According to HSE06, Na8CdIn6TiS16 (P2/m) has a heat of formation of -1.04 eV/atom.
According to r²SCAN, CaMo4Au2 (R-3m) has a heat of formation of -0.07 eV/atom.
According to r²SCAN, Mg3VO4 (R-3m) has a heat of formation of -2.79 eV/atom.
According to r²SCAN, InZr2TiN5 (Pnma) has a heat of formation of -1.29 eV/atom.